DFT results

compound  space group  functional  optical reflectivity R at 450 nm [%]  optical reflectivity R at 550 nm [%]  optical reflectivity R at 633 nm [%]  optical reflectivity R at 650 nm [%]
monoclinic P1 Pd1 S2 Y4  P2/m  DFT-r2SCAN  34  35  28  26
orthorhombic Co1 Ir1 Mn1 V1  Pmmm  DFT-r2SCAN  57  59  55  55
monoclinic Pd2 Pt5 Sc5  C2/m  DFT-r2SCAN  37  50  58  59
TaNb3Ir4  Pmma  DFT-r2SCAN  56  53  53  53
tetragonal Al2 Bi1 Sc5  I4/mcm  DFT-r2SCAN  42  45  52  52
orthorhombic Cu3 La3 Pd2  Cmcm  DFT-r2SCAN  44  45  54  57
orthorhombic Hf3 Ir4 Sc1  Pmmm  DFT-r2SCAN  45  46  54  54
trigonal Cu2 La1 Sb2 Sr1  P-3m1  r2SCAN+rVV10  40  48  46  47